Simulation summary

Ru4AlGe3 in #123 was studied in r2SCAN, where its mean energy for a set of vacant lattice sites equals 1.20 eV.

Within r2SCAN, Ba2Mg6Ge3 in P-62m is found to have a mean energy for a set of vacant lattice sites of 1.37 eV.

Within PBEsol, HfCuGe in #139 is found to have a mean energy for a set of vacant lattice sites of 2.23 eV.

Within r2SCAN, YPdAu2 in #59 is found to have a mean energy for a set of vacant lattice sites of 1.15 eV.